{"formula": "C5H16Cl2MgO9P2", "sg": "P-1", "xc": "r2SCAN+rVV10", "elastic constant (C45) [GPa]": 0.0, "elastic constant (C46) [GPa]": 0.9, "elastic constant (C56) [GPa]": -0.9}
{"formula": "Ba3Pt2", "sg": "R-3m", "xc": "r2SCAN+rVV10", "elastic constant (C11) [GPa]": 39.4, "elastic constant (C12) [GPa]": 14.1, "elastic constant (C13) [GPa]": 12.0, "elastic constant (C33) [GPa]": 26.7, "elastic constant (C44) [GPa]": 2.4, "elastic constant (C14) [GPa]": -2.2}
{"formula": "Sc2O2(SeO3)", "sg": "P21/c", "xc": "r2SCAN meta-GGA", "elastic constant (C11) [GPa]": 138, "elastic constant (C12) [GPa]": 52.2, "elastic constant (C13) [GPa]": 55.3, "elastic constant (C22) [GPa]": 165, "elastic constant (C23) [GPa]": 68.1, "elastic constant (C33) [GPa]": 213}